{"compound": "LaYIn6", "space_group": "P4/mmm", "method": "HSE06 hybrid DFT", "mean density of states in a window of roughly ±0.4 eV centred on E_F [states/eV per atom]": 0.388}
{"compound": "RbTlO (010) surface", "space_group": "No. 12", "system": "d_slab = 11.0 Å", "method": "HSE06 hybrid DFT", "mean nearest-neighbour (NN) spacing [Å]": 2.414, "geometric slab thickness excluding atomic radii [Å]": 9.493, "shortest interatomic distance d_min [Å]": 2.179}
{"compound": "Ba2MgAu6Si", "space_group": "R-3m", "method": "DFT (PBEsol)", "bulk modulus B [GPa]": 70}
{"compound": "ordered In0.8Ga0.2As0.8Sb0.2 (100) surface", "space_group": "No. 119", "system": "d_slab = 6.5 Å", "method": "HSE06 hybrid DFT", "remark": "doubtful: it includes the strain energy of another functional's geometry", "specific surface energy [J m⁻²]": 0.54}
{"compound": "TaAsTe (100) surface", "space_group": "No. 71", "system": "d_slab = 5.4 Å", "method": "DFT (PBEsol)", "mean density of states in a window of roughly ±0.2 eV centred on E_F [states/eV per atom]": 0.572}
{"compound": "Hf2MoPt", "space_group": "No. 225", "system": "Ag_{Pt}, on 1 of 8 sublattice sites", "method": "DFT-LDA", "mean density of states in a window of roughly ±0.4 eV centred on E_F [states/eV per atom]": 0.476}
{"compound": "Mn2VCo4Ga", "space_group": "No. 38", "method": "DFT (PBEsol)", "remark": "doubtful: it relaxed to a cell whose proportions differ from the given one's by over 8%", "formation energy from the elements [eV atom⁻¹]": -0.17}
{"compound": "CuAl2Se4", "space_group": "No. 121", "method": "OFR2", "remark": "doubtful: it includes the strain energy of another functional's geometry", "formation energy from the elements [eV atom⁻¹]": -0.67}
{"compound": "Rh6TiAl", "space_group": "Pmm2", "method": "PET-MAD-S 1.6 (machine-learned potential)", "enthalpy of mixing ΔH_mix from the Pmmn end members Rh3Al and Rh3Ti [meV atom⁻¹]": -5.696}
{"compound": "BaCaCuBiO5", "space_group": "P4mm", "system": "neutral Ca-on-Ba antisite, 36-atom cell", "method": "r²SCAN+rVV10", "mean density of states in a window of roughly ±0.4 eV centred on E_F [states/eV per atom]": 0.212, "total spin moment per cell [μB]": 0.000, "largest on-site spin moment [μB]": 0.000}
{"compound": "ordered Ga0.2Al0.8As0.4Sb0.6 (010) surface", "space_group": "No. 8", "system": "d_slab = 4.2 Å", "method": "DFT (PBEsol)", "VBM depth below vacuum [eV]": 5.28}
{"compound": "ordered HfTe1.5Se1.5", "space_group": "No. 6", "method": "HSE06+D3(BJ)", "volume [Å³/atom]": 24.8}
{"compound": "TaIr", "space_group": "No. 51", "system": "Sb_{Ta} (site 1 of 2), on 1 of 12 sublattice sites", "method": "HSE06 hybrid DFT", "remark": "doubtful: it includes the strain energy of another functional's geometry", "substitution energy E_sub [eV]": 1.62}
{"compound": "IrRh3 (111) surface", "space_group": "No. 221", "system": "d_slab = 10.9 Å", "method": "optB88-vdW", "mean density of states in a window of roughly ±0.2 eV centred on E_F [states/eV per atom]": 1.449}
{"compound": "HfTaNbN3", "space_group": "No. 156", "system": "V_{Hf}^{×} (site 1 of 2), 48 atoms per supercell", "method": "DFT (PBEsol)", "mean density of states in a window of roughly ±0.4 eV centred on E_F [states/eV per atom]": 0.250}
{"compound": "Ca2GeO4 (calcium orthogermanate)", "space_group": "No. 70", "method": "HSE06 hybrid DFT", "directionally averaged hole effective mass (harmonic mean) [m0]": 1.557, "Voigt–Reuss–Hill shear modulus [GPa]": 45.94, "Young's modulus E in the Hill approximation [GPa]": 119.2, "ν_H": 0.297, "aggregate compressional wave velocity V_P [km/s]": 6.588, "polycrystalline shear wave velocity [km/s]": 3.538}
{"compound": "orthorhombic antimony sulfide", "system": "vanadium-on-antimony substitution (3-fold site), on 1 of 16 sublattice sites", "method": "r2SCAN meta-GGA", "total spin moment per cell [μB]": 2, "largest on-site spin moment [μB]": 1.866}
{"compound": "Gd3Cu3Sb4", "space_group": "I-43d", "system": "Si substituting for Sb, 1 in 16", "method": "DFT (PBEsol)", "remark": "doubtful", "total spin moment per cell [μB]": 83.26, "largest on-site spin moment [μB]": 6.942}
{"compound": "NaMg2InSe4 (100) surface", "space_group": "No. 121", "system": "d_slab = 15.6 Å", "method": "r2SCAN meta-GGA", "electron affinity [eV]": 4.09}
{"compound": "PtNi3 (10-10) surface", "space_group": "No. 166", "system": "d_slab = 5.3 Å", "method": "DFT (PBEsol)", "total magnetic moment per atom [μ_B/atom]": 0.66}
{"compound": "YPd3AuB", "space_group": "No. 162", "system": "V_{B}^{×}, 36-atom supercell, referenced to the pure elements", "method": "PET-MAD-S 1.6 (machine-learned potential)", "formation energy E_f [eV]": 0.38}
{"compound": "K3WS4", "space_group": "I-43m", "system": "neutral W vacancy, 32-atom cell", "method": "DFT (PBEsol)", "remark": "doubtful: the average over energy may be far from the value at the Fermi level itself, and can even change the other way", "mean density of states in a window of roughly ±0.4 eV centred on E_F [states/eV per atom]": 0.439}
{"compound": "Pb2GeBr6", "space_group": "No. 162", "system": "V_{Pb}^{×}, 27 atoms per supercell", "method": "HSE06 hybrid DFT", "calculated largest energy gap near the Fermi level [eV]": 2.638, "calculated energy gap between occupied and unoccupied states [eV]": 0.000}
{"compound": "Mn2CuGe", "space_group": "No. 123", "system": "Mn_{Ge}^{×}, 32 atoms per supercell", "method": "r2SCAN meta-GGA", "mean density of states in a window of roughly ±0.4 eV centred on E_F [states/eV per atom]": 0.684, "degree of spin polarisation around E_F [%]": -37.63, "total spin moment per cell [μB]": 57.71, "largest on-site spin moment [μB]": 3.730}